Simulation summary

Task: estimate the optB88-vdW//rev-vdW-DF2 result for atomic H adsorbed on Al-terminated RuAl(100) precovered with 9.3 Al per nm² (surface cell area 1.07 nm²) (remark: the same calculation in rev-vdW-DF2 missed its lab check on clean surfaces).
Answer: E$_{form}$ (ref. H$_2$(g)) -0.03 eV and adsorption energy penalty vs. the clean surface (positive = weaker binding) 0.22 eV